Simulation summary

HSE06 run on KCO2H (Cmcm) finished: onset energy of strong light absorption (abs. coeff. 10/μm) = 7.304 eV, reflectance R at λ = 589 nm = 3.753 %, refractive index at 589 nm = 1.480, extinction coefficient at 589 nm = 0.000, refractive index at 193 nm = 1.672, extinction coefficient at 193 nm = 0.002
HSE06 run on Cd3GeS3Te (Amm2) finished: onset energy of strong light absorption (abs. coeff. 10/μm) = 2.610 eV, reflectance R at λ = 589 nm = 27.02 %, refractive index at 589 nm = 3.164, extinction coefficient at 589 nm = 0.057, refractive index at 193 nm = 1.872, extinction coefficient at 193 nm = 1.731